- tetragonal MgPdAl (space group #129): r²SCAN net magnetic moment μ 0.00 μ_B/atom
- Sr2Ti2O5 (space group P42/mmc): r²SCAN (remark: the magnetic order is undecided) net magnetic moment μ 0.03 μ_B/atom
- KW2O6 (space group P4/m): r²SCAN (remark: the magnetic order is undecided) net magnetic moment μ 0.02 μ_B/atom
- YReB4 (space group Pbam): r²SCAN net magnetic moment μ 0.00 μ_B/atom